transition-state theory on HSE06-D3(BJ)//r²SCAN+rVV10 run on amorphous Ta2O5 with 4.7 OH per nm², carrying the product of O-H* + MoCp2H2 → O-MoH(C5H5)2* + H2, reaction MoH(C5H5)2* + H2 → MoH2(C5H5)* + CpH, 1.27 nm² cell, gas at 10 Pa (remark: not checked against measurements; one patch of a glass that a learned potential made; the precursor's own reaction is doubtful; the slab has a lower form) finished: log10 of the rate constant of the reaction from the adsorbed state in s⁻¹ (250 °C) = -9.3
transition-state theory on r²SCAN+rVV10 run on pristine NiSi(010) in the Pnma setting, where b is the smallest lattice parameter, reaction Hf(NMe2)4 → C8H23HfN4* + H* (by C-H scission; Hf(NMe2)4 = tetrakis(dimethylamido)hafnium) at a full inhibitor layer of butanethiol (bound by BuSH → C4H9S* + H*; 4.4 per nm²), less one molecule per cell,, surface cell area 1.13 nm², p = 10 Pa (remark: not checked against measurements; crowded by its periodic images; the inhibitors move aside, over an unknown barrier; the reference layer relaxed to a lower form; the slab has a lower form; with estimated vibrations) finished: log10 of the prefactor of the reaction from the adsorbed state in s⁻¹ (250 °C) = 7.0, log10 of the rate constant of the reaction from the adsorbed state in s⁻¹ (250 °C) = -10.4
rev-vdW-DF2//r²SCAN+rVV10 run on amorphous SiO2 with 4.1 OH per nm², reaction O-H* + Ir(MeCp)(chd) → O-Ir(MeCp)(chd·H)* (Ir(MeCp)(chd) = (1,3-cyclohexadiene)(methylcyclopentadienyl)iridium) at a full inhibitor layer of (dimethylamino)trimethylsilane (bound by SiMe3(NMe2) + H* → SiC3H9* + C2H7N; 2.8 per nm²), less one molecule per cell,, 1.45 nm² cell (remark: not checked against measurements; one patch of a glass that a learned potential made; the slab has a lower form) finished: transition-state energy (relative to the separated reactants) = 1.61 eV, activation barrier (from the adsorbed state) = 2.24 eV, shift of the transition-state energy by the inhibitor (inhibited less uninhibited surface, each at its best site) = 1.64 eV, reaction energy (from the separated reactants to the adsorbed products) = 0.75 eV
transition-state theory on r²SCAN+rVV10 run on a-HfO2 (6.7 OH/nm²), reaction O-[C3H9Si]* + InMe3 → O-InMe2* + [C3H9Si]Me (InMe3 = trimethylindium) at a full inhibitor layer of (dimethylamino)trimethylsilane (bound by SiMe3(NMe2) + H* → SiC3H9* + C2H7N; 2.5 per nm²), less one molecule per cell,, surface cell area 1.19 nm², p = 10 Pa (remark: not checked against measurements; one patch of a glass that a learned potential made; with estimated vibrations) finished: log10 of the prefactor of the reaction from the adsorbed state in s⁻¹ (250 °C) = 13.2, log10 of the rate constant of the reaction from the adsorbed state in s⁻¹ (250 °C) = -10.4